{"formula": "Fe2Co3Ge", "sg": "P-3m1", "xc": "DFT (PBEsol)", "formation energy from the elements [eV atom⁻¹]": -0.14}
{"formula": "LuFeC2", "sg": "P4/nmm", "xc": "hybrid DFT (HSE06)", "remark": "doubtful: it includes the strain energy of another functional's geometry", "formation energy from the elements [eV atom⁻¹]": -0.05}
{"formula": "ordered YHf0.5Zr0.5Zn6", "sg": "P-6m2", "xc": "DFT-LDA", "remark": "doubtful: it includes the strain energy of another functional's geometry", "formation energy from the elements [eV atom⁻¹]": -0.28}
{"formula": "Ni3Co2", "sg": "C2/c", "xc": "DFT (r2SCAN)", "formation energy from the elements [eV atom⁻¹]": 0.00}